| crystal | symmetry | system | theory | remark | result |
|---|---|---|---|---|---|
| zircon-type ZrSiO4 | - | interstitial argon (Ar_i) | r²SCAN with HSE06 band edges | the carriers may be the host's own; a lower state may be missing; the guest may have taken a host atom's site; a further charge may be stable | most positive stable charge state 2 e |
| aluminium nitride (AlN) | P63mc, hexagonal | WZ, [2-1-13] tension, other σ_ij = 0 | r2SCAN | - | true tensile stress at 15% strain 38.3 GPa; true tensile stress at 17.5% strain 42.2 GPa; true tensile stress at 20% strain 45.2 GPa; true tensile stress at 22.5% strain 47.2 GPa; true tensile stress at 24.2% strain 47.4 GPa; true tensile stress at 25% strain 47.3 GPa |
| 4H-carborundum | P63mc, hexagonal | nitrogen–nitrogen complex (N_i–N_i), 4H polytype, 0 charge state, C site with 4 Si neighbors at 1.89 Å | r2SCAN | such values missed their lab check; the frozen core may make Si's shifts 10 to 20% too large | Si 2p E_B(defective) − E_B(pristine) in the initial-state picture for an atom 3.4 Å from the defect centre -0.27 eV |
| the reaction CH2CCCHCHC* → CHCCCHCHC* + H* on Ir(211) | - | - | r²SCAN+rVV10//rev-vdW-DF2 | the same calculation in rev-vdW-DF2 missed its lab check | E_TS − E_IS, with the adsorbed reactant as initial state 0.78 eV |
| Cl/Ge(001)-(2×1) | - | neutral P atom on Ge's site, surface supercell of 1.28 nm² | RPBE//r²SCAN+rVV10 | r2SCAN+rVV10 missed its lab check | energy of the atom in the outermost layer relative to the ninth layer 0.18 eV; segregation energy from the ninth to the second atomic layer, negative if favourable -0.31 eV; E(layer 3, between dimer rows) − E(layer 9) 0.04 eV; energy change on moving the atom from the ninth to the third layer, beneath a dimer row -0.23 eV; segregation energy from layer 9 to layer 4 (between dimer rows), negative if favorable -0.08 eV; E(layer 4, under a dimer row) − E(layer 9) -0.19 eV |
| two-atom system of uncharged Pd and Pb in free space | - | lowest state found, referenced to the free atoms | scalar-relativistic LDA | not checked against measurements; lacks spin-orbit coupling, which matters here | potential energy of interaction with the atoms 2 Å apart -0.868 eV; potential energy of interaction with the atoms 2.2 Å apart -3.029 eV; potential energy of interaction with the atoms 2.4 Å apart -3.529 eV |
| breaking of the Si-N bond by H2F3⁻(aq) in SiN_x modeled as the cluster Si(NH2)2F-NHSiH3 | - | 3 additional explicit water molecules, 1 M etchant, associative mechanism | ωB97M-V/C-PCM//B3LYP-D4 | this method missed its lab check; the change with temperature is unreliable; probably overstates the barrier, as another protonated group would leave first; ωB97M-V's Si-N barriers are far below those from measured etch rates | log10 of the pseudo-first-order Eyring rate constant per bond in s⁻¹ at 80 °C and 1 mol/L etchant 3.8 |
| adsorbate-free CoSi2(111) cut to expose an intact Si-Co-Si sandwich layer | - | surface Si atom (bonded to 4 Co and 3 Si, and to Mo of the adsorbate; 1.5 Å below the adsorbate-free surface's top heavy atom) beside intact adsorbed MoO2Cl2, at a coverage of 0.91/nm² | r²SCAN ΔSCF on r²SCAN+rVV10 geometries | its lab check passed, but had no case like this; partly dissociated, with a bond stretched by over 18% | Si 2p3/2 core-level binding energy relative to E_F (calibrated against one experimental peak) 99.49 eV; Si 2p3/2 binding energy shift relative to the substrate peak 0.10 eV; initial-state Si 2p3/2 chemical shift referenced to the substrate signal 0.11 eV; final-state relaxation term in BE(Si 2p3/2) − BE(substrate Si 2p3/2) -0.01 eV |
| Al-site Cl at the [001] symmetric tilt Σ5 (210) boundary in the L1₂ intermetallic Al$_{3}$Sc | - | solute on the Al site 0.6 Å away from the interface plane, boundary area of 1.12 nm² per solute atom | r2SCAN | not checked against measurements; the solute relaxes over 1 Å off that site | energy of the segregated solute minus that of the solute on a substitutional site in bulk Al3Sc -0.75 eV |
| amorphous HfO2 with 6.7 OH/nm² | - | dichlorobis(cyclopentadienyl)hafnium adsorbed on a full inhibitor layer of bis(dimethylamino)dimethylsilane (bound by SiMe2(NMe2)2 + H* → SiC4H12N* + C2H7N; 1.7 per nm²), less one molecule per cell,, supercell area of 1.19 nm² | optB88-vdW//r²SCAN+rVV10 | not checked against measurements; one patch of a glass that a learned potential made | molecular E_ads, negative for exothermic adsorption -1.55 eV |
| bare (110) face of tungsten | - | reaction Hf(OiPr)4 → Hf(OiPr)3* + OiPr* (Hf(OiPr)4 = tetraisopropoxohafnium) at a full inhibitor layer of acetylacetone (enol) (bound by Hacac → C5H7O2* + ½ H2; 2.7 per nm²), less one molecule per cell,, supercell area of 1.48 nm² | r²SCAN+rVV10 | not checked against measurements | final-state energy with products adsorbed, relative to reactants at infinite separation -1.55 eV |
| gas-phase dissociation TeH(OSiMe3) → Te(OSiMe3) + H | - | - | PBE0-D3(BJ)//ωB97X-D3(BJ) | not checked against measurements | bond dissociation energy D_0 2.52 eV |